First-principles data

crystal  system  method  remark  length of the shortest copper–copper bond [Å]  Cu-Cu bond length (max) [Å]  d(Cu–Cl_ads) [Å]
bare Cu(100)  surface Cu atom (bonded to 8 Cu, and to Cl of the adsorbate; 0.1 Å above the adsorbate-free surface's top heavy atom; one of 6 alike) beside reacted SiCl4 (split into Cl3Si (on Cu) and Cl (on Cu)), coverage 0.99 per nm²  r2SCAN+rVV10  other products may be lower  2.52  2.56  2.53